rev-vdW-DF2 run on cyclo[CH(O)CHCHCHCHCH] surface species on iridium (211) finished: shortest interfacial O–Ir bond, adsorbate O to surface Ir = 2.01 angstrom, shortest interfacial C–Ir bond, adsorbate C to surface Ir = 2.14 angstrom, O–C bond length in the adsorbate = 1.42 angstrom, r_max(C–C), adsorbate-internal bonds = 1.52 angstrom